Simulation summary

substitutional N at the O site in amorphous InGaZnO4 quenched at 3 K/ps, O site originally coordinated by Ga (1.87 Å), Zn (2.06 Å) and In (2.12 Å)
functional: HSE06 (relaxed in HSE06)
remark: a learned potential made the glass; not checked against measurements, and a related check on crystals missed; the RPA puts such levels lower in energy; one site in one model
(1+/1-) CTL below the CBM: 1.10 eV